Computed values

InGa₂As₂Sb(112̄0) surface in No. 156 (8.5 Å thick layer) was studied in PBEsol (remark: doubtful: the k-points may have missed a band edge, or a crossing of bands), where its conduction band minimum below the vacuum level equals 3.77 eV.